Calculated properties

At the GGA-PBEsol level, Ti2Rh6B (Fm-3m, cubic) shows an enthalpy of formation of -0.70 eV per atom.

At the r2SCAN+rVV10 level, NbCo2Au (Fm-3m, cubic) shows an enthalpy of formation of -0.06 eV per atom.